Calculated properties

Within r2SCAN+rVV10, Ge₃InGaTe₆ in R3m is found to have a V/N of 27.9 A^3/atom.
Within PBEsol, Sn₃Se₂Te in P2₁/m is found to have a formation energy per atom of -0.39 eV atom⁻¹.
Within r2SCAN, α-Al₄SiC₄ (+2.25% uniaxial strain along [11-20]) is found to have a lowest optical phonon frequency at Γ (imaginary shown as negative) of 84.67 cm-1, a mean electronic dielectric constant ε_∞ of 7.193 and a mean long-wavelength refractive index of 2.682.
Within GAM, Sc₂AlN₃ in I4/mmm (at 1.5 GPa) is found to have a lowest optical phonon frequency at Γ (imaginary shown as negative) of -54.34 cm-1.
Within PBE0, LiHg2BSe4 in I-4 (+1.5% biaxial strain in the (001) plane) is found to have a theoretical E_g^dir of 2.180 eV, a total energy per atom referenced to zero strain of 2.271 meV atom⁻¹ and a half-trace of the in-plane stress tensor (compression negative) of 1.039 GPa.
Within BLYP, rock-salt barium telluride is found to have a theoretical E_g^dir of 1.989 eV.
Within GFN1-xTB (tight binding), ordered Sn₀.₁Ge₀.₃Si₀.₆ in I4̄m2 (-3% uniaxial strain along [110]) is found to have a lowest optical phonon frequency at Γ (imaginary shown as negative) of 38.38 cm-1.
Ti5Pt3 in Im-3m was studied in TM, where its theoretical E_g equals 0.00 eV.